Simulation summary

RPBE gives Ta on Co's site in CoSi in P213 (remark: it's magnetic in only some functionals) a local magnetic moment of the Ta defect atom along the cell's of 0.00 μB.